DFT (r2SCAN) gives Mg₂Be₂P₂S [R-3m, no. 166] a TD-DFT optical penetration depth δp at λ = 30.4 nm of 372.7 nm, a TD-DFT optical penetration depth δp at λ = 58.4 nm of 37.5 nm, a reflectivity at 30.4 nm (TDDFT) of 0.16 %, a reflectivity at 58.4 nm (TDDFT) of 8.1 % and an α⁻¹(30.4 nm)/α⁻¹(58.4 nm) of 9.9. DFT (r2SCAN) predicts that TiRu3B [Pm-3m] has a TD-DFT optical penetration depth δp at λ = 30.4 nm of 10.9 nm, a TD-DFT optical penetration depth δp at λ = 58.4 nm of 5.7 nm, a reflectivity at 30.4 nm (TDDFT) of 1.26 % and a reflectivity at 58.4 nm (TDDFT) of 26.1 %. DFT (LDA) predicts that CsMgCl3 [P63/mmc] has a TD-DFT optical penetration depth δp at λ = 30.4 nm of 185.1 nm, a TD-DFT optical penetration depth δp at λ = 58.4 nm of 10.6 nm, a reflectivity at 30.4 nm (TDDFT) of 0.33 %, a reflectivity at 58.4 nm (TDDFT) of 11.4 % and an α⁻¹(30.4 nm)/α⁻¹(58.4 nm) of 17.5. DFT (LDA) gives Re₃Be₂Al [P4/mmm, no. 123] a TD-DFT optical penetration depth δp at λ = 30.4 nm of 60.6 nm, a TD-DFT optical penetration depth δp at λ = 58.4 nm of 7.5 nm, a reflectivity at 30.4 nm (TDDFT) of 0.08 % and a reflectivity at 58.4 nm (TDDFT) of 33.6 %. DFT (LDA) predicts that ScMnB4 [Cmmm] has a TD-DFT optical penetration depth δp at λ = 30.4 nm of 11.2 nm, a TD-DFT optical penetration depth δp at λ = 58.4 nm of 8.4 nm, a reflectivity at 30.4 nm (TDDFT) of 2.81 % and a reflectivity at 58.4 nm (TDDFT) of 28.2 %. DFT (LDA) gives BeS₂ [Pa-3, no. 205] a TD-DFT optical penetration depth δp at λ = 30.4 nm of 305.8 nm, a TD-DFT optical penetration depth δp at λ = 58.4 nm of 11.6 nm, a reflectivity at 30.4 nm (TDDFT) of 0.47 %, a reflectivity at 58.4 nm (TDDFT) of 23.1 % and an α⁻¹(30.4 nm)/α⁻¹(58.4 nm) of 26.3. DFT (LDA) gives TaV₄C₅ [I4/m, no. 87] a TD-DFT optical penetration depth δp at λ = 30.4 nm of 11.1 nm, a TD-DFT optical penetration depth δp at λ = 58.4 nm of 5.5 nm, a reflectivity at 30.4 nm (TDDFT) of 1.23 % and a reflectivity at 58.4 nm (TDDFT) of 31.0 %. DFT (LDA) predicts that Os₂AlSi [Fm-3m, no. 225] has a TD-DFT optical penetration depth δp at λ = 30.4 nm of 31.6 nm, a TD-DFT optical penetration depth δp at λ = 58.4 nm of 6.9 nm, a reflectivity at 30.4 nm (TDDFT) of 0.98 % and a reflectivity at 58.4 nm (TDDFT) of 37.5 %. DFT (LDA) gives rhombohedral LaAlO₃ a TD-DFT optical penetration depth δp at λ = 30.4 nm of 22.3 nm, a TD-DFT optical penetration depth δp at λ = 58.4 nm of 6.8 nm, a reflectivity at 30.4 nm (TDDFT) of 2.03 % and a reflectivity at 58.4 nm (TDDFT) of 9.9 %. DFT (LDA) predicts that AlBS4 [C2/m] has a TD-DFT optical penetration depth δp at λ = 30.4 nm of 215.0 nm, a TD-DFT optical penetration depth δp at λ = 58.4 nm of 12.8 nm, a reflectivity at 30.4 nm (TDDFT) of 0.40 %, a reflectivity at 58.4 nm (TDDFT) of 20.5 % and an α⁻¹(30.4 nm)/α⁻¹(58.4 nm) of 16.8. DFT (r2SCAN) gives RuPtBe2 [Fm-3m] a TD-DFT optical penetration depth δp at λ = 30.4 nm of 20.8 nm, a TD-DFT optical penetration depth δp at λ = 58.4 nm of 6.1 nm, a reflectivity at 30.4 nm (TDDFT) of 0.88 % and a reflectivity at 58.4 nm (TDDFT) of 24.7 %. DFT (LDA) gives MoBe₄C₃ [P6₃/mmc, no. 194] a TD-DFT optical penetration depth δp at λ = 30.4 nm of 14.6 nm, a TD-DFT optical penetration depth δp at λ = 58.4 nm of 7.7 nm, a reflectivity at 30.4 nm (TDDFT) of 1.24 % and a reflectivity at 58.4 nm (TDDFT) of 31.1 %.